Co in the symmetric tilt Σ3(112)/[1-10] GB of fcc Cu, Cu substitutional site, 2.5 Å off the boundary plane, 1 solute/0.63 nm²; DFT-r2SCAN (remark: this method missed its lab check); E<sub>seg</sub> vs. substitutional solute in bulk Cu (E<sub>seg</sub> < 0: segregation favored): 0.04 eV